Simulation summary

formation of the SnHCl2⁺/Cl⁻ ion pair in electron collisions with free SnHCl3 molecules
functional: PBE0-D3(BJ)//ωB97X-D3(BJ)
remark: not checked against measurements
0 K thermochemical threshold energy: 8.40 eV

gas-phase dissociative electron attachment e⁻ + Al(MeCp)Me → AlMe + MeCp⁻
functional: B2GP-PLYP-D3(BJ)//ωB97X-D3(BJ)
remark: not checked against measurements
0 K thermochemical threshold energy: 0.30 eV

gas-phase dissociative ionization e⁻ + AlH(NMe2) → AlH + NMe2⁺ + 2 e⁻
functional: PBE0-D3(BJ)//ωB97X-D3(BJ)
remark: not checked against measurements; a ground state's spin is unsure; the ion is taken intact, though it has a lower isomer
0 K thermochemical threshold energy: 11.20 eV

gas-phase dissociative electron attachment e⁻ + Co(CO)2(NO)(NCMe) → Co(CO)2(NCMe)⁻ + NO, NCMe: acetonitrile
functional: r2SCAN-D4//ωB97X-D3(BJ)
remark: not checked against measurements; the double hybrid and the other functionals disagree
0 K thermochemical threshold energy: 1.26 eV

gas-phase negative ion formation via e⁻ + TiF4(CO) → TiF3(CO) + F⁻
functional: r2SCAN-D4//ωB97X-D3(BJ)
remark: not checked against measurements
0 K thermochemical threshold energy: 2.36 eV

gas-phase DEA reaction SbO2 + e⁻ → SbO⁻ + O
functional: r2SCAN-D4//ωB97X-D3(BJ)
remark: not checked against measurements
0 K thermochemical threshold energy: 1.62 eV

dissociative electron ionisation of an isolated SnF2(OH) molecule giving neutral SnF(OH), F⁺ and 2 outgoing electrons
functional: B2GP-PLYP-D3(BJ)//ωB97X-D3(BJ)
remark: not checked against measurements
0 K thermochemical threshold energy: 19.96 eV

dissociative electron attachment to gas-phase Sb(NH2) giving Sb⁻ + NH2
functional: PBE0-D3(BJ)//ωB97X-D3(BJ)
remark: not checked against measurements; a ground state's spin is unsure
0 K thermochemical threshold energy: 1.30 eV

gas-phase dissociative electron attachment e⁻ + Hf(CF3)(OMe)3 → Hf(CF3)(OMe)2 + OCH3⁻
functional: PBE0-D3(BJ)//ωB97X-D3(BJ)
remark: not checked against measurements
0 K thermochemical threshold energy: 3.87 eV

gas-phase dissociative electron attachment e⁻ + ZnMe(NHMe) → Zn(NHMe)⁻ + CH3
functional: ωB97M-V//ωB97X-D3(BJ)
remark: not checked against measurements
0 K thermochemical threshold energy: 2.02 eV

gas-phase dissociative electron attachment e⁻ + BCl3(NMe3) → BCl2(NMe3) + Cl⁻
functional: ωB97M-V//ωB97X-D3(BJ)
remark: not checked against measurements
0 K thermochemical threshold energy: 1.49 eV

formation of the CF3⁺/OH⁻ ion pair in electron collisions with free CF3OH molecules, parent molecule: trifluoromethanol
functional: r2SCAN-D4//ωB97X-D3(BJ)
remark: not checked against measurements
0 K thermochemical threshold energy: 12.12 eV

gas-phase EI fragmentation pathway CrO(OH) + e⁻ → [CrO]⁺ + OH + 2e⁻
functional: ωB97M-V//ωB97X-D3(BJ)
remark: not checked against measurements; unsure, as CCSD(T) disagrees
0 K thermochemical threshold energy: 12.54 eV

the gas-phase dissociative electron attachment e⁻ + Co(CO)2(NO)(CNMe) → Co(CO)2(CNMe) + NO⁻, CNMe: methyl isocyanide
functional: r2SCAN-D4//ωB97X-D3(BJ)
remark: not checked against measurements
0 K thermochemical threshold energy: 2.30 eV

gas-phase dissociative electron attachment e⁻ + BCl(OiPr) → BCl⁻ + OiPr
functional: B2GP-PLYP-D3(BJ)//ωB97X-D3(BJ)
remark: not checked against measurements
0 K thermochemical threshold energy: 4.42 eV

the gas-phase ion-pair formation e⁻ + GeH2(OMe2) → GeH2⁻ + Me2O⁺ + e⁻
functional: B2GP-PLYP-D3(BJ)//ωB97X-D3(BJ)
remark: not checked against measurements
0 K thermochemical threshold energy: 9.53 eV

gas-phase dissociative ionization e⁻ + Hf(NHMe)(OMe)3 → Hf(NHMe)(OMe)2 + OCH3⁺ (rearranged) + 2 e⁻
functional: PBE0-D3(BJ)//ωB97X-D3(BJ)
remark: not checked against measurements
0 K thermochemical threshold energy: 12.25 eV

formation of the COCl2⁺/Cl⁻ ion pair in electron collisions with free CCl3O molecules, parent molecule: trichloromethoxy radical
functional: CCSD(T)//ωB97X-D3(BJ)
remark: not checked against measurements
0 K thermochemical threshold energy: 7.25 eV

the gas-phase ion-pair formation e⁻ + Sn(tBu)(NMe2)3 → Sn(NMe2)3⁻ + tBu⁺ + e⁻
functional: ωB97M-V//ωB97X-D3(BJ)
remark: not checked against measurements
0 K thermochemical threshold energy: 6.60 eV

dissociative ionization of gas-phase CF2I2 by electron impact to give CFI2⁺ + F + 2e⁻
functional: CCSD(T)//ωB97X-D3(BJ)
0 K thermochemical threshold energy: 12.33 eV

the gas-phase dissociative electron attachment e⁻ + Zn(MeCp)2 → Zn(MeCp)⁻ (rearranged) + MeCp
functional: B2GP-PLYP-D3(BJ)//ωB97X-D3(BJ)
remark: not checked against measurements
0 K thermochemical threshold energy: 0.70 eV

gas-phase dissociative electron attachment e⁻ + SbH(NHMe)2 → Sb(NHMe)2 + H⁻
functional: ωB97M-V//ωB97X-D3(BJ)
remark: not checked against measurements
0 K thermochemical threshold energy: 1.97 eV

the gas-phase dissociative ionization e⁻ + BMe3(NH3) → BMe2(NH3) + CH3⁺ + 2 e⁻
functional: PBE0-D3(BJ)//ωB97X-D3(BJ)
remark: not checked against measurements
0 K thermochemical threshold energy: 13.96 eV

gas-phase dissociative electron attachment e⁻ + ZnMe(iPr) → ZnMe⁻ + iPr
functional: B2GP-PLYP-D3(BJ)//ωB97X-D3(BJ)
remark: not checked against measurements
0 K thermochemical threshold energy: 1.84 eV

the gas-phase ion-pair formation e⁻ + RhMe(CO) → RhMe⁻ + CO⁺ + e⁻
functional: ωB97M-V//ωB97X-D3(BJ)
remark: not checked against measurements
0 K thermochemical threshold energy: 15.24 eV

dissociative electron ionisation of an isolated Sn(GeH3)Cl3 molecule giving neutral Sn(GeH3)Cl2, Cl⁺ and 2 outgoing electrons
functional: B2GP-PLYP-D3(BJ)//ωB97X-D3(BJ)
remark: not checked against measurements
0 K thermochemical threshold energy: 16.51 eV

gas-phase EI fragmentation pathway W(C6H6)(CO)2 + e⁻ → [W(C6H6)(CO)]⁺ + CO + 2e⁻
functional: r2SCAN-D4//ωB97X-D3(BJ)
remark: not checked against measurements
0 K thermochemical threshold energy: 9.32 eV

the gas-phase ion-pair formation e⁻ + S2F2 → SSF⁺ + F⁻ + e⁻, parent molecule: disulfur difluoride
functional: CCSD(T)//ωB97X-D3(BJ)
remark: not checked against measurements
0 K thermochemical threshold energy: 8.92 eV

formation of the MnO(OH)⁺/OH⁻ ion pair in electron collisions with free MnO(OH)2 molecules
functional: ωB97M-V//ωB97X-D3(BJ)
remark: not checked against measurements; spin-contaminated
0 K thermochemical threshold energy: 10.89 eV

gas-phase ion-pair formation e⁻ + Si(OMe)(OEt) → Si(OMe)⁺ + OEt⁻ + e⁻
functional: r2SCAN-D4//ωB97X-D3(BJ)
remark: not checked against measurements
0 K thermochemical threshold energy: 9.37 eV

fragmentation of gaseous Ta(NH2)3 into Ta(NH2)2 and NH2⁻ upon electron capture
functional: CCSD(T)//ωB97X-D3(BJ)
remark: not checked against measurements
0 K thermochemical threshold energy: 3.57 eV

the gas-phase dissociative ionization e⁻ + SiBr4 → SiBr3⁺ + Br + 2 e⁻
functional: r2SCAN-D4//ωB97X-D3(BJ)
remark: not checked against measurements
0 K thermochemical threshold energy: 11.36 eV